Simulation summary

1. vacant In site near the boundary between non-crystalline Al$_{2}$O$_{3}$ and non-crystalline In$_{3}$GaZn$_{2}$O$_{8}$, 2.3 Å into the a-In$_{3}$GaZn$_{2}$O$_{8}$ from interface 1: HISS (remark: one site in one model; the defect moves or rebonds away from this site; the same calculation in HSE06 missed its lab check) +1/0 CTL referenced to the VBM of amorphous In$_{3}$GaZn$_{2}$O$_{8}$ 1.69 eV
2. In-site Al with added H close to the a-HfO$_{2}$/a-In$_{3}$GaZn$_{2}$O$_{8}$ interface, 1.5 Å into the a-In$_{3}$GaZn$_{2}$O$_{8}$ from interface 1: r²SCAN (remark: one site in one model; one charge is only metastable; the passivant doesn't stay bonded at the defect; its depth differs with its charge; the same calculation in HSE06 missed its lab check) +1/0 CTL referenced to the VBM of amorphous In$_{3}$GaZn$_{2}$O$_{8}$ 4.55 eV, +1/-1 CTL referenced to the VBM of amorphous In$_{3}$GaZn$_{2}$O$_{8}$ 2.50 eV